DFT results

[DFT (r2SCAN)] hexagonal Zr3Cu4Si2 (P-62m, No. 189), (10-10) surface, outermost layer Cu, subsurface Si: WF = 4.32 eV